According to v2-sregTM, a two-dimensional crystal of YSiTe3 in P-31m (1 layer thick) has a CBM depth below vacuum of 4.71 eV.
According to r2SCAN+SOC, the (100) Cu2Y2Mg surface in P4/mbm (film 11.4 angstroms in thickness) has a surface energy per unit area of 1.32 J/m^2.
At the HSE12 level, a sheet of ScSiSe3 in R-3 (2 layers) shows a CBM effective mass of 0.47 m0.
At the r2SCAN level, a (100)-oriented film of CdCsAs (slab thickness of about 9 Å, indexed in the ordered cell, As atoms nearest the surface replaced with P) shows a CBM depth below vacuum of 2.01 eV.
According to PBEsol, the (11-20) GaIn3PSb3 surface in R3m (film 11.1 angstroms in thickness) has a surface energy per unit area of 0.45 J/m^2.
At the PBEsol level, Nb-site Sb (SbNb) in NbNa2F6 in P42/mnm (1 in every 4 substituted) shows a substitutional energy of 1.83 eV.
According to PBEsol, Ba2Sr2ZnHgBi4 in Cm has a BaSrZnBi2–BaSrHgBi2 mixing energy (Cmc21 endmembers as reference) of 1.593 meV atom⁻¹.
At the PET-OMAD-S (machine-learned potential) level, Sc4N2Se3 in C2/m shows an incompressibility of 84 GPa.
According to HSE06, Nb-site Ti (TiNb) in Co9WNbTa in C2 (1 in every 4 substituted) has a DOS within ~0.4 eV of EF of 0.453 states/eV per atom.
According to SCAN+rVV10, the (010) YHOS surface in P21/m (film 5.8 angstroms in thickness) has an IP of 5.04 eV.
According to PBEsol, Mo-site Pb (PbMo) (site 2 of 3) in Mo7Nb9 in Pm-3m (1 in every 14 substituted) has a DOS within ~0.4 eV of EF of 0.717 states/eV per atom.
According to r2SCAN+SOC, the (001) V2Ta2C3 surface in C2/m (film 14.9 angstroms in thickness) (remark: doubtful: it includes the strain energy of another functional's geometry) has a surface energy per unit area of 2.41 J/m^2.
At the PBEsol level, Ag3AuMg in Cmcm shows a computed VBM–CBM gap of 0.00 eV.
At the r2SCAN level, a neutral Al self-interstitial (Al(i)) in AlY4Cl5 in P-1 (supercell size: 30 atoms, reference: pure elements) shows a formation energy E_f of 1.16 eV.
At the HISS level, the (010) AlCdCuTe3 surface in Cm (film 6.5 angstroms in thickness) shows a computed VBM–CBM gap of 1.85 eV.
At the HSE06+D3 level, a two-dimensional crystal of ZrP2O6F2 in P-3m1 (1 layer thick) shows an average nearest-neighbor distance of 1.561 Å, an out-of-plane distance between the outermost atoms of 6.281 Å and a unit cell dimension a of 5.427 Å.
At the N12 level, Ga4GeSb2Te in I-42m (remark: doubtful: it includes the strain energy of another functional's geometry) shows an enthalpy of formation of -0.15 eV/atom.
At the MACE-MPA-0+D3(BJ) (machine-learned potential) level, ZnGa2Se4 in Fd-3m shows a longitudinal wave velocity of the polycrystalline aggregate of 4.437 km s⁻¹, an aggregate shear-wave velocity VS of 2.152 km s⁻¹ and a Debye temperature derived from elastic moduli of 258.6 K.
According to PBEsol+SOC, a (110)-oriented film of AlGd (ca. 8 Å thick) has a magnetization M of 3.71 μB per atom.
At the LDA level, P-site Ge (GeP) (site 2 of 2) in Al7P4As3 in R3 (1 in every 12 substituted) (remark: doubtful: it includes the strain energy of another functional's geometry) shows a substitutional energy of 2.28 eV.
According to HSE06, the (11-20) TlKCl2 surface in R3m (film 8.7 angstroms in thickness) has an IP of 6.27 eV.
According to AM05, a neutral B interstitial (B(i)) in Cu10ZrSc in Pmmm (24-site supercell) has a DOS within ~0.4 eV of EF of 0.554 states/eV per atom.
At the r2SCAN+rVV10 level, the (100) surface of ScNiCu in Cmcm (3.9 Å film) shows an electron work function of 4.01 eV.
At the MGGAC level, Sr-site Ag (AgSr) in ordered Sr0.25Ca0.75O in Pm-3m (1 in every 4 substituted) shows a total magnetization of the cell of 1.02 μB and a maximum atom-resolved spin moment of 0.364 μB.
At the PBEsol level, Mn-site Fe (FeMn) in MnCa2SbO6 in P21/m (1 in every 4 substituted) (remark: not the ground state; doubtful: the moment doesn't fit the electron count, so bands are partly filled on this k-mesh) shows a total magnetization of the cell of 16.8 μB and a maximum atom-resolved spin moment of 3.768 μB.
According to PBEsol+DMFT, a neutral Sc antisite on the Al site (ScAl) (next to 3 Al, 12 Fe and 1 Sc) in Al3Fe8Sc in P3m1 (36-site supercell) has a maximum dynamically screened moment of a d shell in the paramagnetic state of 1.211 μB and a largest instantaneous d-shell magnetic moment of 2.104 μB.
At the HSEsol level, the (100) AlSiP3 surface in Pnma (film 5.9 angstroms in thickness) (remark: doubtful: the cells may differ in a second way, such as a distortion that only some of them made, so their differences needn't come from the stated change) shows a CBM depth below vacuum of 3.91 eV.
At the PBEsol level, the (11-20) Ir3Mn surface in P-6m2 (film 4.0 angstroms in thickness) shows an average nearest-neighbor distance of 2.334 Å, a separation of the film's two opposite outermost atomic planes of 2.571 Å and a shortest interatomic distance of 1.942 Å.
According to r2SCAN, La-site Y (YLa) (next to 1 Sn and 5 Te) in SnLa5Te4 in I4/m (1 in every 15 substituted) has a DOS within ~0.4 eV of EF of 0.549 states/eV per atom.
According to rVV10, Fe2NbTe3 in P21/m has a magnetization M of 0.73 μB per atom.
According to PBEsol, the (100) WVAsP surface in Pmn21 (film 9.8 angstroms in thickness) has a DOS within ~0.2 eV of EF of 0.684 states/eV per atom.
At the HSE06 level, a neutral Sn-on-Ni antisite in Y12Ni6Sn in Im-3 (38-atom cell) shows a DOS within ~0.4 eV of EF of 0.566 states/eV per atom.